formula	space group	case	theory	calculated minimum direct energy gap [eV]	measured
diamond cubic Si	Fd-3m	-	LDA (VWN)	2.528	smallest direct gap = 3.35 eV (diamond, 0 K, at zone centre)
zinc-blende cadmium telluride	-	(110)-oriented surface, film 7.0 angstroms in thickness	GGA-PBE	1.472	bulk CdTe (zinc blende, F-43m): band gap = 1.5 eV
C	Fd-3m	(110) surface, 5.1 Å film, hydrogen-capped	GGA-PBE	2.354	bulk C (diamond, Fd-3m): smallest direct gap = 7.3 eV (Γ25'v to Γ15c)
ilmenite-type magnesium metastannate	-	-	GGA-PBEsol	2.939	-